Simulation summary

compound; space group; system; method; remark; result
cubic tantalum nitride (TaN); Fm-3m; randomly placed Al atoms on Ta sites, c = 2.9/100 per lattice site, or 6% relative to Ta sites only; DFT-PBEsol; the perfect host distorts too; "closest Al···Al contact 2.94 Å; smallest separation between any aluminum atom and its nearest tantalum neighbour 3.00 Å; smallest separation between any aluminum atom and its nearest nitrogen neighbour 1.94 Å; closest Ta···Ta contact 2.74 Å; smallest separation between any tantalum atom and its nearest nitrogen neighbour 2.08 Å; closest N···N contact 2.70 Å"
monoclinic AlCu; C2/m; randomly placed Al vacancies, c = 6.0/100 per lattice site, or 12% relative to Al sites only; DFT-PBEsol; -; "closest Al···Al contact 2.66 Å; smallest separation between any aluminum atom and its nearest copper neighbour 2.33 Å; closest Cu···Cu contact 2.43 Å"
cubic tungsten (W); Im-3m; randomly placed Al atoms on W sites, 3.0 for every 100 atomic sites of the perfect crystal; DFT-PBEsol; -; "closest Al···Al contact 2.74 Å; smallest separation between any aluminum atom and its nearest tungsten neighbour 2.72 Å; closest W···W contact 2.67 Å"
orthorhombic AlCu3; Pmmn; antisite disorder, long-range atomic order 0.75, ordered limit 1, random limit 0; DFT-PBEsol; -; "closest Al···Al contact 2.61 Å; smallest separation between any aluminum atom and its nearest copper neighbour 2.47 Å; closest Cu···Cu contact 2.49 Å"